Simulation summary

## Sr2NiH5 in I4mm
SOGGA results
calculated band gap: 0.00 eV

## LaPtAs in P-6m2, (11-20) surface, 8.7 Å film
N12 results
surface energy γ: 1.17 J/m2

## MnFe2Si in Fm-3m, Zn substituting for Mn, 25% Zn
DFT (LDA) results
DOS near E_F (about ±0.4 eV): 0.747 states/eV per atom
spin polarisation near the Fermi level: 58.15 %
cell spin magnetic moment: 7.013 Bohr magnetons
max. atomic spin moment m_s: 2.089 Bohr magnetons

## Ag3Hg2In3Te6Se2 in P1
r2SCAN+D4 results
formation energy per atom: -0.33 eV per atom

## NbTa3Se8 in #164
rVV10 results
DOS near E_F (about ±0.4 eV): 0.545 states/eV per atom
formation energy referenced to the P-3m1 phases of TaSe2 and NbSe2: -1.739 meV atom⁻¹

## (100) AuTaHf surface in #129, 10.3-Å-thick slab
DFT-r2SCAN results
calculated band gap: 0.00 eV

## LaPdGe2Si in I4mm, (100) surface, 11.1 Å film
DFT-HSE06 results
calculated band gap: 0.00 eV

## Sr4Bi2O in I4mm, (100) surface, 5.0 Å film
DFT (LDA) results
calculated E_g^dir: 0.948 eV